Crystal & Symmetry & Case & Method & Remark & Result \\
\hline
monoclinic indium aluminum telluride (InAlTe3) & P2_1/c & (010) surface plane, 12.2 Å thick layer & HSE03 & - & IP 5.93 eV \\
tetragonal FeBi2 intermetallic & I4/mcm & (101) surface plane, 8.7 Å thick layer & DFT (PBEsol) & - & mean nearest-neighbour distance 2.622 Å; separation of the film's two opposite outermost atomic planes 7.061 Å; separation of the closest pair of atoms 2.388 Å \\
monoclinic vanadium nickel germanide (VNi2Ge) & P2_1/m & (010) surface plane, 5.7 Å thick layer & r²SCAN-L & - & WF 4.58 eV \\
Pd2In & Pnma & (001) surface, 12.4 Å film & PET-OMAD-S (machine-learned potential) & - & surface energy 1.38 J m⁻² \\
tetragonal WMoCr intermetallic & P4/nmm & (100) surface plane, 6.1 Å thick layer & HSE12s+SOC & - & WF 3.77 eV \\
tetragonal NiAu8 intermetallic & I4/mmm & - & EAM (force field) & - & G_VRH 32.39 GPa; modulus of elasticity (Hill average) 91.32 GPa; C11 222.2 GPa; C12 126.4 GPa; C13 156.7 GPa; C33 191.7 GPa \\
monoclinic Hf2Ta3 intermetallic & C2/m & (001) surface plane, 5.8 Å thick layer & DFT (PBEsol) & - & density of states N(E) averaged over approximately EF ± 0.2 eV 1.245 states/eV per atom \\
trigonal tantalum niobium silver sulfide (TaNbAgS4) & P3m1 & 2D sheet, 1L & r²SCAN+D3(BJ) & doubtful & WF 5.95 eV \\
Hf4ZrS4Se6 & Cm & sheet, 1 layer & PET-OMat-S+D3(BJ) (machine-learned potential) & - & E_f -1.38 eV atom⁻¹ \\
tetragonal lead tin sulfide (PbSn4S5) & I4 & - & MACE-MPA-0 (machine-learned potential) & - & minimum optical phonon frequency ω_min at the Γ point (imaginary modes negative) 10.38 cm^-1 \\
triclinic Sr4Ni4SbAs3N2 & P1 & - & DFT (r2SCAN) & - & density 5.806 g/cm^3; mean nearest-neighbour distance 2.214 Å; lattice parameter a 6.239 Å; cell length b 6.359 Å; cell length c 8.033 Å; mean nearest-neighbour (NN) distance of arsenic for a coordination number of 3 2.373 Å \\
monoclinic barium thorium copper selenide (Ba2ThCu2Se5) & C2/m & (010) surface plane, 4.2 Å thick layer & DFT (PBEsol) & - & IP 4.43 eV \\
ThSe2Cl2 & C2/m & - & vdW-DF-cx & doubtful: it includes the strain energy of another functional's geometry & E_f -1.69 eV atom⁻¹ \\
tetragonal Rh5Ni4 intermetallic & I4/mmm & (101) surface plane, 13.2 Å thick layer & hybrid DFT (HSE06) & - & WF 4.43 eV \\
ZrS2Br2 & - & neutral S on the Br site (S(Br)) in a sheet, 30-site supercell & HISS & doubtful & IP 7.12 eV \\
NaGaO2 & Pna21 & - & GW (G0W0 from PBE) & - & calculated band-gap energy 4.95 eV \\
tetragonal CrB & I41/amd & (100) surface, 4.3 Å film & DFT (PBEsol) & - & magnetic moment per atom 0.35 μB per atom \\
tetragonal barium scandium silicide (BaScSi) & P4/nmm & (100) surface plane, 9.5 Å thick layer & DFT (r2SCAN) & - & WF 2.82 eV \\
rhombohedral Pt3Ni4 intermetallic & R-3m & Ir incorporated on the Pt sublattice (Ir(Pt)) (next to 3 Ni and 9 Pt), Ir doping level: 16.7% & DFT (r2SCAN) & - & density of states N(E) averaged over approximately EF ± 0.4 eV 1.023 states/eV per atom; spin polarization near EF -41.35 %; net magnetic moment of the simulation cell (spin only) 7.436 μ_B; highest spin magnetic moment among all atomic sites 0.998 μ_B \\
ScInN2 & R3m & S substituting for N (site 2 of 8), 1 in 24 & DFT (r2SCAN) & - & ΔE_sub 0.83 eV \\
trigonal InAl2 intermetallic & P-3m1 & (11-20) surface plane, 4.5 Å thick layer & DFT (r2SCAN) & - & WF 4.27 eV \\
trigonal tantalum vanadium oxide (Ta2VO6) & P-31m & - & DFT (PBEsol) & - & calculated HOMO-LUMO gap 0.000 eV \\
monoclinic PdSeO3 & C2/m & 2D sheet, 3-layer & hybrid DFT (HSE06) & - & electron band mass 0.96 m0 \\
IrGe2 & Fm-3m & Si substituting for Ge, 1 in 16 & hybrid DFT (HSE06) & - & density of states N(E) averaged over approximately EF ± 0.4 eV 0.363 states/eV per atom \\
orthorhombic Mg5Zn intermetallic & Pmmm & Al incorporated on the Zn sublattice (Al(Zn)), 1 of 12 replaced & hybrid DFT (HSE06) & - & ΔE_sub 0.20 eV \\
trigonal zirconium titanium tin selenide (Zr2TiSn2Se10) & P3m1 & neutral Sn on the Zr site (Sn(Zr)) (site 1 of 2), 45-site supercell & r²SCANh & doubtful: the step to a band edge, which was taken from another method's bands, may not hold here & calculated max. energy gap near EF 0.671 eV; calculated HOMO-LUMO gap 0.671 eV \\
hexagonal La3CoAl3Sn2 intermetallic & P-62m & - & DFT (PBEsol) & - & calculated band-gap energy 0.00 eV \\
tetragonal KAuSeS & I4/m & - & DFT (r2SCAN) & - & orientationally averaged effective hole mass (harmonic average) 1.893 m0; enthalpy of mixing ΔH_mix from the P4/mbm end members KAuSe2 and KAuS2 4.261 meV atom⁻¹ \\
rhombohedral barium lanthanum telluride (BaLaTe2) & R-3m & (11-20) surface plane, 9.3 Å thick layer & hybrid DFT (HSE06) & doubtful: it includes the strain energy of another functional's geometry & surface energy 0.61 J m⁻² \\
Zr2S3 & R-3 & (11-20) surface, 12.3 Å film & vdW-DF3-opt2 & - & WF 4.72 eV \\
tetragonal Mn5ZnGa4 intermetallic & P4/mmm & (101) surface plane, 7.9 Å thick layer & PET-OMat-S (machine-learned potential) & - & surface energy 1.56 J m⁻² \\
tetragonal Ca5Mg4Y intermetallic & P4/mmm & (101) surface plane, 15.2 Å thick layer & HSE12s & - & density of states N(E) averaged over approximately EF ± 0.2 eV 0.921 states/eV per atom \\